First-principles data

compound & symmetry & case & theory & IE (semilocal DFT) [eV] & semi-local DFT electron affinity (EA) [eV] \\
\hline
MgZn4Te5 & I-4 & (312) surface, atoms: as cut & r²SCAN+rVV10 & 5.13 & 3.07 \\